Compound, Symmetry, Case, Functional, Remark, Result
tetragonal Hf2FeIn(110) surface, #123, thickness t = 10.7 Å, LDA, -, DOS near E_F (about ±0.2 eV) 0.799 states/eV per atom
orthorhombic WRh3, #59, -, LDA, -, DOS near E_F (about ±0.2 eV) 0.837 states/eV per atom
Ti2Pt2In, -, "(100) slab, ≈7-Å-thick layer, indices in the ordered crystal's lattice basis", HSE06, -, DOS near E_F (about ±0.2 eV) 0.579 states/eV per atom
orthorhombic Ag3SF2(010) surface, #71, thickness t = 7.3 Å, r2SCAN, -, DOS near E_F (about ±0.2 eV) 0.264 states/eV per atom
monoclinic HfTiTe4, #10, "2D sheet, thickness of 2 layers", HSE06+D3(BJ), -, DOS near E_F (about ±0.2 eV) 0.185 states/eV per atom
hexagonal Sc6ZnBi2(10-10) surface, #189, thickness t = 13.5 Å, LDA, -, DOS near E_F (about ±0.2 eV) 1.691 states/eV per atom
RuSnSe, -, "(010) film, about 9 Å thick (on the ordered crystal's own axes), with S for the outermost Se", PBEsol, -, DOS near E_F (about ±0.2 eV) 0.601 states/eV per atom
rocksalt CrN(001) surface, -, thickness t = 18.2 Å, r²SCAN+rVV10, not the ground state, DOS near E_F (about ±0.2 eV) 0.308 states/eV per atom; electron spin polarization in an energy window around E_F 76.81 %; largest local magnetic moment (spin contribution) 2.941 Bohr magnetons
cubic MgTaRu2(110) surface, #225, thickness t = 8.8 Å, PBEsol, -, DOS near E_F (about ±0.2 eV) 0.860 states/eV per atom
orthorhombic Ge5Si3C2(100) surface, #44, thickness t = 5.4 Å, LDA, "doubtful: the cells may differ in a second way, such as a distortion that only some of them made, so their differences needn't come from the stated change", DOS near E_F (about ±0.2 eV) 0.362 states/eV per atom
Fe7Si, I4/mmm, "(100) surface, 5.9 Å film", r2SCAN, -, DOS near E_F (about ±0.2 eV) 0.622 states/eV per atom; electron spin polarization in an energy window around E_F -39.12 %; largest local magnetic moment (spin contribution) 2.764 Bohr magnetons
rhombohedral Fe3CoNi3(11-20) surface, #160, thickness t = 3.7 Å, r2SCAN, -, DOS near E_F (about ±0.2 eV) 0.706 states/eV per atom; electron spin polarization in an energy window around E_F -55.83 %; largest local magnetic moment (spin contribution) 3.203 Bohr magnetons